Simulation summary

| Formula | Symmetry | Theory | Auxiliary-field quantum Monte Carlo correction to the cohesive energy [eV per atom] |
|---|---|---|---|
| MgGa2Te2S2 | R-3m | AFQMC on cohesion (against r²SCAN+rVV10) | -0.08 |